Calculated properties

At the DFT-LDA level, molybdenum beryllium boride (MoBeB) in No. 194 shows a net magnetic moment μ of 0.00 μB/atom.
At the DFT-LDA level, ErNiAl4Ge2 in R-3m (remark: 4f moments left out) shows a net magnetic moment μ of 0.00 μB/atom.